Simulation summary

[r2SCAN+rVV10] AuTaSbS5 in Pm: E_form = -0.44 eV/atom